Within B2GP-PLYP-D3(BJ)//ωB97X-D3(BJ), the gas-phase dissociation Ru(CO)3(PMe3) → Ru(CO)2(PMe3) + CO (remark: not checked against measurements) is found to have a bond dissociation energy at 0 K of 2.01 eV.

Within PBE0-D3(BJ)//ωB97X-D3(BJ), the gas-phase dissociation Mo(CO)5(CNMe) → Mo(CO)4(CNMe) + CO (CNMe: methyl isocyanide) (remark: not checked against measurements) is found to have a bond dissociation energy at 0 K of 1.74 eV.

Within B2GP-PLYP-D3(BJ)//ωB97X-D3(BJ), the gas-phase dissociation SnCl(OEt) → SnCl + OEt (remark: not checked against measurements; a structure keeps a stray imaginary mode) is found to have a bond dissociation energy at 0 K of 3.52 eV.

Within B2GP-PLYP-D3(BJ)//ωB97X-D3(BJ), the gas-phase dissociation Hf(OiPr) → Hf + OiPr (remark: not checked against measurements; an atom's spin-orbit lowering may be too small) is found to have a bond dissociation energy at 0 K of 5.43 eV.